Calculated properties

Task: estimate the r2SCAN+rVV10 result for the etch step *HfF5 + HCl(g) → *HfF5-Cl + H (on 1 O) (HCl splitting its H-Cl bond) on a-HfO2 surface, F surface density 6.7 nm⁻² (at a site where one Hf atom starts bonded to F at 1.89, F at 2.06, F at 2.09, F at 2.15, F at 2.16, O at 1.96 Å, 1.19 nm² cell) (remark: one patch of a glass that a learned potential made; one site of one small amorphous model; the surface is metastable, as it has a lower form).
Answer: length of the new Hf-Cl bond in the product 2.49 Å